Computed values

Compound & Symmetry & System & Theory & Remark & Result & experiment \\
\hline
Ti4Pt4In2BiSb & I-4 & +1.5% uniaxial strain along [110] & DD-r²SCANH+SOC & - & calculated bandgap energy 1.02 eV & - \\
Hg4CdSe2Te3 & Imm2 & +1% biaxial strain in the (010) plane & HSE06 & - & calculated bandgap energy 0.00 eV & - \\
LaPdAs & I4₁md, no. 109 & - & HSE06 & - & elastic stiffness c33 185.2 GPa; elastic stiffness c44 29.70 GPa; Poisson's ratio (Voigt–Reuss–Hill average) 0.333; longitudinal sound velocity vl (polycrystalline) 4.385 km s⁻¹; polycrystalline transverse sound velocity 2.192 km s⁻¹; Debye temperature from elastic constants 258.9 K & - \\
Mg₂RhAl₃ & R3̄m, no. 166 & - & r²SCAN+SOC & - & formation energy -0.46 eV/atom & - \\
CaTlSbBr₂Cl₄ & C2, no. 5 & - & PBEsol & without LO-TO splitting & maximum zone-center phonon frequency (no LO-TO splitting) 237 cm-1 & - \\
CaRuO4F & C2/m & - & LDA & - & near-Fermi-level density of states (DOS, window half-width ≈ 0.4 eV) 0.531 states/eV per atom; spin polarisation near the Fermi level 22.43 %; maximum local spin moment 0.417 μ_B & - \\
Lu₂CrO₆ & I4̄2m, no. 121 & - & PET-MAD-S 1.6 (machine-learned potential) & - & cell volume per atom 12.8 Å3/atom & - \\
magnesium tungsten oxide & P2₁/c, no. 14 & - & GAM & - & calculated bandgap energy 4.97 eV & MgWO4 (wolframite, P2/c): band gap 4.06 eV (direct, optical absorption) \\